First-principles data

Task: estimate the RPBE + harmonic transition-state theory on rescaled r2SCAN geometries and vibrations result for chlorine hopping between interstitial positions in TiRu (Pm3̄m, no. 221) (remark: not checked against measurements; most of the impurity would be trapped at vacancies, so a measured diffusivity would be lower).
Answer: common logarithm of the diffusion constant in m² s⁻¹ at 100 °C -21.6, common logarithm of the diffusion constant in m² s⁻¹ at 400 °C -14.8, common logarithm of the diffusion constant in m² s⁻¹ at 800 °C -11.6, apparent activation energy of the diffusion coefficient at 400 °C 1.13 eV and log10 of the diffusion pre-exponential factor D0 (m²/s) at 400 °C -6.3

Task: estimate the RPBE + harmonic transition-state theory on rescaled r2SCAN geometries and vibrations result for O migration by the interstitial mechanism in ZrSi2 (Cmcm) (in the fastest direction, along [100]) (remark: not checked against measurements; an unconverged hop may be higher; most of the impurity would be trapped at vacancies, so a measured diffusivity would be lower).
Answer: common logarithm of the diffusion constant in m² s⁻¹ at 100 °C -15.5, common logarithm of the diffusion constant in m² s⁻¹ at 400 °C -11.4, common logarithm of the diffusion constant in m² s⁻¹ at 800 °C -9.5, apparent activation energy of the diffusion coefficient at 400 °C 0.69 eV and log10 of the diffusion pre-exponential factor D0 (m²/s) at 400 °C -6.2

Task: estimate the RPBE + harmonic transition-state theory on rescaled r2SCAN geometries and vibrations result for F migration by the interstitial mechanism in NbC (Fm-3m) (at rest F takes a site of C and pushes that atom out) (remark: not checked against measurements; one saddle of the network is mostly a move of host atoms, with an assumed prefactor; most of the impurity would be trapped at vacancies, so a measured diffusivity would be lower).
Answer: common logarithm of the diffusion constant in m² s⁻¹ at 100 °C -37.3, common logarithm of the diffusion constant in m² s⁻¹ at 400 °C -24.4, common logarithm of the diffusion constant in m² s⁻¹ at 800 °C -18.4, apparent activation energy of the diffusion coefficient at 400 °C 2.13 eV and log10 of the diffusion pre-exponential factor D0 (m²/s) at 400 °C -8.4

Task: estimate the PBEsol + harmonic transition-state theory on rescaled r2SCAN geometries and vibrations result for He migration by the interstitial mechanism in RhSi (Pnma) (on the way He takes a site of Si and pushes that atom out, in the slowest direction, along [100]) (remark: not checked against measurements).
Answer: common logarithm of the diffusion constant in m² s⁻¹ at 100 °C -24.4, common logarithm of the diffusion constant in m² s⁻¹ at 400 °C -15.9, common logarithm of the diffusion constant in m² s⁻¹ at 800 °C -12.0, apparent activation energy of the diffusion coefficient at 400 °C 1.40 eV and log10 of the diffusion pre-exponential factor D0 (m²/s) at 400 °C -5.5

Task: estimate the PBEsol + harmonic transition-state theory on rescaled r2SCAN geometries and vibrations result for helium hopping between interstitial positions in AlRh (Pm3̄m, no. 221) (remark: not checked against measurements; most of the impurity would be trapped at vacancies, so a measured diffusivity would be lower).
Answer: common logarithm of the diffusion constant in m² s⁻¹ at 100 °C -11.6, common logarithm of the diffusion constant in m² s⁻¹ at 400 °C -9.2, common logarithm of the diffusion constant in m² s⁻¹ at 800 °C -8.1, apparent activation energy of the diffusion coefficient at 400 °C 0.41 eV and log10 of the diffusion pre-exponential factor D0 (m²/s) at 400 °C -6.1

Q: What does r2SCAN + harmonic transition-state theory give for boron hopping between interstitial positions in Mo₂C (Pbcn, no. 60) (fastest direction: [001]) (remark: not checked against measurements; one saddle of the network is mostly a move of host atoms, with an assumed prefactor; most of the impurity would be trapped at vacancies, so a measured diffusivity would be lower)?
A: The common logarithm of the diffusion constant in m² s⁻¹ at 100 °C is -35.5, the common logarithm of the diffusion constant in m² s⁻¹ at 400 °C is -22.3, the common logarithm of the diffusion constant in m² s⁻¹ at 800 °C is -16.2, the apparent activation energy of the diffusion coefficient at 400 °C is 2.19 eV and the log10 of the diffusion pre-exponential factor D0 (m²/s) at 400 °C is -5.9.

Task: estimate the r2SCAN + harmonic transition-state theory result for argon hopping between interstitial positions in AlTi (P4/mmm, no. 123) (along the fastest diffusion direction, in the (001) plane) (remark: not checked against measurements; run without spin, though r2SCAN would give the crystal moments; most of the impurity would be trapped at vacancies, so a measured diffusivity would be lower; reaching this path from the most stable site may cost more).
Answer: common logarithm of the diffusion constant in m² s⁻¹ at 100 °C -22.3, common logarithm of the diffusion constant in m² s⁻¹ at 400 °C -15.2, common logarithm of the diffusion constant in m² s⁻¹ at 800 °C -11.8, apparent activation energy of the diffusion coefficient at 400 °C 1.20 eV and log10 of the diffusion pre-exponential factor D0 (m²/s) at 400 °C -6.2

Task: estimate the r2SCAN+rVV10 + harmonic transition-state theory on rescaled r2SCAN geometries and vibrations result for sulfur hopping between interstitial positions in Mo₃Si (Pm3̄n, no. 223) (remark: not checked against measurements; most of the impurity would be trapped at vacancies, so a measured diffusivity would be lower).
Answer: common logarithm of the diffusion constant in m² s⁻¹ at 100 °C -12.5, common logarithm of the diffusion constant in m² s⁻¹ at 400 °C -9.9, common logarithm of the diffusion constant in m² s⁻¹ at 800 °C -8.7, apparent activation energy of the diffusion coefficient at 400 °C 0.44 eV and log10 of the diffusion pre-exponential factor D0 (m²/s) at 400 °C -6.6

Q: What does r2SCAN+rVV10 + harmonic transition-state theory on rescaled r2SCAN geometries and vibrations give for iodine hopping between interstitial positions in TaN (P6̄2m, no. 189) (kick-out configuration with I in place of N at the energy minimum, transport along the fastest axis [001]) (remark: not checked against measurements; the small cell strains the interstitial, raising its energy; the small cell strains the saddle, raising its energy; one saddle of the network is mostly a move of host atoms, with an assumed prefactor; a lower path may have been missed; most of the impurity would be trapped at vacancies, so a measured diffusivity would be lower)?
A: The common logarithm of the diffusion constant in m² s⁻¹ at 100 °C is -60.4, the common logarithm of the diffusion constant in m² s⁻¹ at 400 °C is -36.6, the common logarithm of the diffusion constant in m² s⁻¹ at 800 °C is -25.6, the apparent activation energy of the diffusion coefficient at 400 °C is 3.95 eV and the log10 of the diffusion pre-exponential factor D0 (m²/s) at 400 °C is -7.0.

Task: estimate the r2SCAN+rVV10 + harmonic transition-state theory on rescaled r2SCAN geometries and vibrations result for sulfur hopping between interstitial positions in Al₃Ni₂ (P3̄m1, no. 164) (resting configuration: S substituting for Ni, displaced Ni atom pushed off its site, minimum-diffusivity direction [001]) (remark: not checked against measurements; the lowest interstitial has a host atom off its site, which may take a high barrier to reach; in the undisturbed crystal it would dissolve less, bind to vacancies more strongly and perhaps move faster; one saddle of the network is mostly a move of host atoms, with an assumed prefactor; reaching this path from the most stable site may cost more).
Answer: common logarithm of the diffusion constant in m² s⁻¹ at 100 °C -45.4, common logarithm of the diffusion constant in m² s⁻¹ at 400 °C -27.9, common logarithm of the diffusion constant in m² s⁻¹ at 800 °C -19.8, apparent activation energy of the diffusion coefficient at 400 °C 2.91 eV and log10 of the diffusion pre-exponential factor D0 (m²/s) at 400 °C -6.1

Q: What does PBEsol + harmonic transition-state theory on rescaled r2SCAN geometries and vibrations give for Cl migration by the interstitial mechanism in TiSi2 (Cmcm) (on the way Cl takes a site of Si and pushes that atom out, in the slowest direction, along [010]) (remark: not checked against measurements; one hop wasn't confirmed by a DFT saddle, so a barrier may be higher; most of the impurity would be trapped at vacancies, so a measured diffusivity would be lower; reaching this path from the most stable site may cost more)?
A: The common logarithm of the diffusion constant in m² s⁻¹ at 100 °C is -27.2, the common logarithm of the diffusion constant in m² s⁻¹ at 400 °C is -17.5, the common logarithm of the diffusion constant in m² s⁻¹ at 800 °C is -13.1, the apparent activation energy of the diffusion coefficient at 400 °C is 1.60 eV and the log10 of the diffusion pre-exponential factor D0 (m²/s) at 400 °C is -5.6.

Task: estimate the PBEsol + harmonic transition-state theory on rescaled r2SCAN geometries and vibrations result for helium hopping between interstitial positions in Ta₂N (P3̄1m, no. 162) (slowest axis ∥ [001]) (remark: not checked against measurements; most of the impurity would be trapped at vacancies, so a measured diffusivity would be lower; reaching this path from the most stable site may cost more).
Answer: common logarithm of the diffusion constant in m² s⁻¹ at 100 °C -15.5, common logarithm of the diffusion constant in m² s⁻¹ at 400 °C -11.5, common logarithm of the diffusion constant in m² s⁻¹ at 800 °C -9.7, apparent activation energy of the diffusion coefficient at 400 °C 0.66 eV and log10 of the diffusion pre-exponential factor D0 (m²/s) at 400 °C -6.6

Task: estimate the r2SCAN+rVV10 + harmonic transition-state theory on rescaled r2SCAN geometries and vibrations result for B migration by the interstitial mechanism in Pd2Si (P-62m) (in the slowest direction, nearly isotropic) (remark: not checked against measurements).
Answer: common logarithm of the diffusion constant in m² s⁻¹ at 100 °C -24.3, common logarithm of the diffusion constant in m² s⁻¹ at 400 °C -16.3, common logarithm of the diffusion constant in m² s⁻¹ at 800 °C -12.7, apparent activation energy of the diffusion coefficient at 400 °C 1.31 eV and log10 of the diffusion pre-exponential factor D0 (m²/s) at 400 °C -6.5

Q: What does PBEsol + harmonic transition-state theory on rescaled r2SCAN geometries and vibrations give for helium hopping between interstitial positions in Ti₂N (P4₂/mnm, no. 136) (in the (001) plane, where transport is slowest) (remark: not checked against measurements; in at least one functional the barrier is too small to resolve; rough, as the barrier is comparable to kT)?
A: The common logarithm of the diffusion constant in m² s⁻¹ at 100 °C is -16.5, the common logarithm of the diffusion constant in m² s⁻¹ at 400 °C is -12.3, the common logarithm of the diffusion constant in m² s⁻¹ at 800 °C is -10.5, the apparent activation energy of the diffusion coefficient at 400 °C is 0.68 eV and the log10 of the diffusion pre-exponential factor D0 (m²/s) at 400 °C is -7.2.

Q: What does r2SCAN + harmonic transition-state theory give for argon hopping between interstitial positions in Al₃Ru₂ (I4/mmm, no. 139) (slowest axis ∥ [001]) (remark: not checked against measurements; the small cell strains the interstitial, raising its energy; the small cell strains the saddle, raising its energy; a lower path may have been missed; most of the impurity would be trapped at vacancies, so a measured diffusivity would be lower)?
A: The common logarithm of the diffusion constant in m² s⁻¹ at 100 °C is -32.3, the common logarithm of the diffusion constant in m² s⁻¹ at 400 °C is -20.5, the common logarithm of the diffusion constant in m² s⁻¹ at 800 °C is -15.1, the apparent activation energy of the diffusion coefficient at 400 °C is 1.94 eV and the log10 of the diffusion pre-exponential factor D0 (m²/s) at 400 °C is -6.0.

Task: estimate the RPBE + harmonic transition-state theory on rescaled r2SCAN geometries and vibrations result for an excess chlorine atom in a-Ta₅₀N₃₂O₁₈ (ensemble average over cells, tunneling effects ignored) (remark: not checked against measurements; a cell of the glass isn't fully settled; the settled glass's own saddles weren't calculated, which makes the barrier unsure; a most stable site has a host atom moved to another place, and a lower one may have been missed; an unconverged hop may be higher; leaves out a cell with no converged saddle; for H in metallic glasses such barriers are mostly above the measured ones; a learned potential made the glass; may be off by several orders of magnitude).
Answer: log10 diff. coeff. (m²/s) at 25 °C -80.1, log10 diff. coeff. (m²/s) at 100 °C -65.4 and log10 diff. coeff. (m²/s) at 400 °C -39.4

Task: estimate the PBEsol + harmonic transition-state theory on rescaled r2SCAN geometries and vibrations result for chlorine hopping between interstitial positions in AlTiN₂ (I4₁/amd, no. 141) (resting configuration: Cl substituting for N, displaced N atom pushed off its site, minimum-diffusivity direction [001]) (remark: not checked against measurements; the small cell strains the interstitial, raising its energy; the small cell strains the saddle, raising its energy; a lower path may have been missed; most of the impurity would be trapped at vacancies, so a measured diffusivity would be lower).
Answer: common logarithm of the diffusion constant in m² s⁻¹ at 100 °C -60.4, common logarithm of the diffusion constant in m² s⁻¹ at 400 °C -36.5, common logarithm of the diffusion constant in m² s⁻¹ at 800 °C -25.4, apparent activation energy of the diffusion coefficient at 400 °C 3.97 eV and log10 of the diffusion pre-exponential factor D0 (m²/s) at 400 °C -6.8

Task: estimate the r2SCAN + harmonic transition-state theory result for nitrogen hopping between interstitial positions in RuO₂ (P4₂/mnm, no. 136) (at the energy minimum N displaces one O atom and sits on its lattice site) (remark: not checked against measurements; run without spin, though r2SCAN would give the crystal moments; most of the impurity would be trapped at vacancies, so a measured diffusivity would be lower).
Answer: common logarithm of the diffusion constant in m² s⁻¹ at 100 °C -24.9, common logarithm of the diffusion constant in m² s⁻¹ at 400 °C -16.7, common logarithm of the diffusion constant in m² s⁻¹ at 800 °C -12.9, apparent activation energy of the diffusion coefficient at 400 °C 1.37 eV and log10 of the diffusion pre-exponential factor D0 (m²/s) at 400 °C -6.5

Task: estimate the r2SCAN + harmonic transition-state theory result for an excess boron atom in a-Ru₅₀Ta₅₀ (ensemble average over cells, tunneling effects ignored) (remark: not checked against measurements; one hop may have a higher saddle; an unconverged hop may be higher; a learned potential made the glass; may be off by several orders of magnitude).
Answer: log10 diff. coeff. (m²/s) at 25 °C -40.5, log10 diff. coeff. (m²/s) at 100 °C -33.7 and log10 diff. coeff. (m²/s) at 400 °C -21.6

Q: What does r2SCAN + harmonic transition-state theory give for phosphorus hopping between interstitial positions in Ti (P6₃/mmc, no. 194) (along the fastest diffusion direction, in the (001) plane) (remark: not checked against measurements; most of the impurity would be trapped at vacancies, so a measured diffusivity would be lower; reaching this path from the most stable site may cost more)?
A: The common logarithm of the diffusion constant in m² s⁻¹ at 100 °C is -15.9, the common logarithm of the diffusion constant in m² s⁻¹ at 400 °C is -11.3, the common logarithm of the diffusion constant in m² s⁻¹ at 800 °C is -9.1, the apparent activation energy of the diffusion coefficient at 400 °C is 0.77 eV and the log10 of the diffusion pre-exponential factor D0 (m²/s) at 400 °C is -5.5.

Task: estimate the PBEsol + harmonic transition-state theory on rescaled r2SCAN geometries and vibrations result for an extra F atom in amorphous Ta50N32O18 (mean over cells, no tunneling) (remark: not checked against measurements; a site's energy may be too low, if the glass itself settled; a cell of the glass isn't fully settled; the settled glass's own saddles weren't calculated, which makes the barrier unsure; a most stable site has a host atom moved to another place, and a lower one may have been missed; for H in metallic glasses such barriers are mostly above the measured ones; a learned potential made the glass; may be off by several orders of magnitude).
Answer: log10 diff. coeff. (m²/s) at 25 °C -59.2, log10 diff. coeff. (m²/s) at 100 °C -48.7 and log10 diff. coeff. (m²/s) at 400 °C -30.0

Q: What does RPBE + harmonic transition-state theory on rescaled r2SCAN geometries and vibrations give for argon hopping between interstitial positions in TiSi (Pnma, no. 62) (fastest direction: [010]) (remark: not checked against measurements; the small cell strains the interstitial, raising its energy; the small cell strains the saddle, raising its energy; the barrier for three-dimensional diffusion is at rougher settings; one hop wasn't confirmed by a DFT saddle, so a barrier may be higher; most of the impurity would be trapped at vacancies, so a measured diffusivity would be lower)?
A: The common logarithm of the diffusion constant in m² s⁻¹ at 100 °C is -23.8, the common logarithm of the diffusion constant in m² s⁻¹ at 400 °C is -16.0, the common logarithm of the diffusion constant in m² s⁻¹ at 800 °C is -12.4, the apparent activation energy of the diffusion coefficient at 400 °C is 1.30 eV and the log10 of the diffusion pre-exponential factor D0 (m²/s) at 400 °C is -6.3.

Task: estimate the r2SCAN + harmonic transition-state theory result for argon hopping between interstitial positions in AlTi₂C (P6₃/mmc, no. 194) (Ar displaces a lattice Al atom and takes its site en route, slowest direction [001]) (remark: not checked against measurements; one hop wasn't confirmed by a DFT saddle, so a barrier may be higher; a lower path may have been missed; most of the impurity would be trapped at vacancies, so a measured diffusivity would be lower).
Answer: common logarithm of the diffusion constant in m² s⁻¹ at 100 °C -86.8, common logarithm of the diffusion constant in m² s⁻¹ at 400 °C -50.4, common logarithm of the diffusion constant in m² s⁻¹ at 800 °C -33.6, apparent activation energy of the diffusion coefficient at 400 °C 6.04 eV and log10 of the diffusion pre-exponential factor D0 (m²/s) at 400 °C -5.2

Task: estimate the r2SCAN+rVV10 + harmonic transition-state theory on rescaled r2SCAN geometries and vibrations result for chlorine hopping between interstitial positions in HfB₂ (P6/mmm, no. 191) (in the (001) plane, where transport is slowest) (remark: not checked against measurements; most of the impurity would be trapped at vacancies, so a measured diffusivity would be lower).
Answer: common logarithm of the diffusion constant in m² s⁻¹ at 100 °C -21.5, common logarithm of the diffusion constant in m² s⁻¹ at 400 °C -15.0, common logarithm of the diffusion constant in m² s⁻¹ at 800 °C -12.0, apparent activation energy of the diffusion coefficient at 400 °C 1.07 eV and log10 of the diffusion pre-exponential factor D0 (m²/s) at 400 °C -7.0

Task: estimate the r2SCAN+rVV10 + harmonic transition-state theory on rescaled r2SCAN geometries and vibrations result for chlorine hopping between interstitial positions in NbN (P6̄m2, no. 187) (kick-out configuration with Cl in place of N at the energy minimum, transport along the fastest axis [001]) (remark: not checked against measurements; the small cell strains the interstitial, raising its energy; the small cell strains the saddle, raising its energy; a lower path may have been missed; most of the impurity would be trapped at vacancies, so a measured diffusivity would be lower; reaching this path from the most stable site may cost more).
Answer: common logarithm of the diffusion constant in m² s⁻¹ at 100 °C -55.3, common logarithm of the diffusion constant in m² s⁻¹ at 400 °C -33.6, common logarithm of the diffusion constant in m² s⁻¹ at 800 °C -23.6, apparent activation energy of the diffusion coefficient at 400 °C 3.60 eV and log10 of the diffusion pre-exponential factor D0 (m²/s) at 400 °C -6.7

Task: estimate the PBEsol + harmonic transition-state theory on rescaled r2SCAN geometries and vibrations result for chlorine hopping between interstitial positions in VN (P6̄m2, no. 187) (Cl on the N site with that N atom displaced, slowest direction, in the (001) plane) (remark: not checked against measurements; the lowest interstitial has a host atom off its site, which may take a high barrier to reach; in the undisturbed crystal it would dissolve less, bind to vacancies much more strongly and perhaps move faster; the small cell strains the interstitial, raising its energy; the small cell strains the saddle, raising its energy; one saddle of the network is mostly a move of host atoms, with an assumed prefactor; a lower path may have been missed; most of the impurity would be trapped at vacancies, so a measured diffusivity would be lower).
Answer: common logarithm of the diffusion constant in m² s⁻¹ at 100 °C -74.5, common logarithm of the diffusion constant in m² s⁻¹ at 400 °C -44.2, common logarithm of the diffusion constant in m² s⁻¹ at 800 °C -30.2, apparent activation energy of the diffusion coefficient at 400 °C 5.03 eV and log10 of the diffusion pre-exponential factor D0 (m²/s) at 400 °C -6.5

Q: What does RPBE + harmonic transition-state theory on rescaled r2SCAN geometries and vibrations give for bromine hopping between interstitial positions in Ni₃Si (Pm3̄m, no. 221) (at the energy minimum Br displaces one Si atom and sits on its lattice site) (remark: not checked against measurements; the small cell strains the interstitial, raising its energy; the small cell strains the saddle, raising its energy; one saddle of the network is mostly a move of host atoms, with an assumed prefactor; most of the impurity would be trapped at vacancies, so a measured diffusivity would be lower; reaching this path from the most stable site may cost more)?
A: The common logarithm of the diffusion constant in m² s⁻¹ at 100 °C is -14.9, the common logarithm of the diffusion constant in m² s⁻¹ at 400 °C is -11.8, the common logarithm of the diffusion constant in m² s⁻¹ at 800 °C is -10.4, the apparent activation energy of the diffusion coefficient at 400 °C is 0.51 eV and the log10 of the diffusion pre-exponential factor D0 (m²/s) at 400 °C is -8.0.

Task: estimate the r2SCAN+rVV10 + harmonic transition-state theory on rescaled r2SCAN geometries and vibrations result for fluorine hopping between interstitial positions in MoN (Pnma, no. 62) (fastest direction: [010]) (remark: not checked against measurements; the small cell strains the saddle, raising its energy; most of the impurity would be trapped at vacancies, so a measured diffusivity would be lower).
Answer: common logarithm of the diffusion constant in m² s⁻¹ at 100 °C -28.7, common logarithm of the diffusion constant in m² s⁻¹ at 400 °C -18.9, common logarithm of the diffusion constant in m² s⁻¹ at 800 °C -14.3, apparent activation energy of the diffusion coefficient at 400 °C 1.63 eV and log10 of the diffusion pre-exponential factor D0 (m²/s) at 400 °C -6.7

Q: What does r2SCAN + harmonic transition-state theory give for phosphorus hopping between interstitial positions in WSi₂ (I4/mmm, no. 139) (via kick-out of Si by P, along the slowest diffusion direction, in the (001) plane) (remark: not checked against measurements; most of the impurity would be trapped at vacancies, so a measured diffusivity would be lower; reaching this path from the most stable site may cost more)?
A: The common logarithm of the diffusion constant in m² s⁻¹ at 100 °C is -26.8, the common logarithm of the diffusion constant in m² s⁻¹ at 400 °C is -17.7, the common logarithm of the diffusion constant in m² s⁻¹ at 800 °C is -13.5, the apparent activation energy of the diffusion coefficient at 400 °C is 1.51 eV and the log10 of the diffusion pre-exponential factor D0 (m²/s) at 400 °C is -6.4.

Q: What does r2SCAN + harmonic transition-state theory give for an excess nitrogen atom in a-TiN (ensemble average over cells, tunneling effects ignored) (remark: not checked against measurements; a most stable site has a host atom moved to another place, and a lower one may have been missed; exchange with the host's own atoms wasn't searched, and may be easier; for H in metallic glasses such barriers are mostly above the measured ones; a learned potential made the glass; may be off by several orders of magnitude)?
A: The log10 diff. coeff. (m²/s) at 25 °C is -67.7, the log10 diff. coeff. (m²/s) at 100 °C is -55.4 and the log10 diff. coeff. (m²/s) at 400 °C is -33.6.

Q: What does PBEsol + harmonic transition-state theory on rescaled RPBE geometries and vibrations give for P migration by the interstitial mechanism in Ni (Fm-3m) (ferromagnetic) (remark: not checked against measurements; most of the impurity would be trapped at vacancies, so a measured diffusivity would be lower)?
A: The common logarithm of the diffusion constant in m² s⁻¹ at 100 °C is -20.0, the common logarithm of the diffusion constant in m² s⁻¹ at 400 °C is -13.6, the common logarithm of the diffusion constant in m² s⁻¹ at 800 °C is -10.6, the apparent activation energy of the diffusion coefficient at 400 °C is 1.07 eV and the log10 of the diffusion pre-exponential factor D0 (m²/s) at 400 °C is -5.5.

Task: estimate the r2SCAN + harmonic transition-state theory result for helium hopping between interstitial positions in Pt (Fm3̄m, no. 225) (remark: not checked against measurements; run without spin, though r2SCAN would give the crystal moments; in at least one functional the barrier is too small to resolve; rough, as the barrier is comparable to kT; most of the impurity would be trapped at vacancies, so a measured diffusivity would be lower).
Answer: common logarithm of the diffusion constant in m² s⁻¹ at 100 °C -7.0, common logarithm of the diffusion constant in m² s⁻¹ at 400 °C -6.9, common logarithm of the diffusion constant in m² s⁻¹ at 800 °C -6.9, apparent activation energy of the diffusion coefficient at 400 °C 0.01 eV and log10 of the diffusion pre-exponential factor D0 (m²/s) at 400 °C -6.9